Simulation summary

Crystal & System & Theory & Remark & Mean ICOHP of the intact back bonds to Ge before the modification (surface Ge bonded to 1 I of the added atoms) [eV] & Mean ICOHP of the intact back bonds to Ge after the modification (surface Ge bonded to 1 I of the added atoms) [eV] \\
\hline
initially bare Ge(100), with buckled dimers (p(2×2)), after adsorbing 7.8 I per nm² & 1.28 nm² cell & r2SCAN+rVV10 & a rebuilt layer, which a real surface needn't reach; from a provisional projection & -4.90 & -4.95 \\